Calculations on an F atom (in F4Mo; bonded to Mo, and to Si of the surface) of reacted MoF6 (split into F3Mo (on N) and 3 × F (on Si)) on clean β-Si<sub>3</sub>N<sub>4</sub>(0001) slab (coverage 0.67 per nm²) with HSE06 ΔSCF on r²SCAN+rVV10 geometries (remark: its lab check passed, but had no case like this; the surface is metastable, as it has a lower form; other products may be lower) yield a F 1s core-level binding energy (CLBE, from the surface's pre-adsorption vacuum level, aligned to one measured peak) of 692.60 eV. Calculations on a surface F atom (bonded to 3 Hf; 3.6 Å below the adsorbate-free surface's top heavy atom; one of 2 alike) beside intact adsorbed HfI4 on fluorinated monoclinic HfO2(-111), with 18.3 F per nm² (coverage 0.76 per nm²) with r²SCAN ΔSCF on r²SCAN+rVV10 geometries (remark: its lab check passed, but had no case like this; the surface is metastable, as it has a lower form; at best metastable, as a reacted form is lower; a bond of the surface opens) yield a F 1s core-level binding energy (CLBE, from the surface's pre-adsorption vacuum level, aligned to one measured peak) of 692.62 eV. Calculations on an F atom (in F5Mo; bonded to Mo, and to Zn of the surface; F-Mo 2.01 Å, F-surface Zn 1.94 Å) of reacted MoF6 (split into F5MoO (with O from the slab, on Zn) and F (on Zn)) on adsorbate-free wurtzite-type ZnO(10-10) (coverage 0.75 per nm²) with HSE06 ΔSCF on r²SCAN+rVV10 geometries (remark: its lab check passed, but had no case like this; other products may be lower) yield a F 1s core-level binding energy (CLBE, from the surface's pre-adsorption vacuum level, aligned to one measured peak) of 690.88 eV.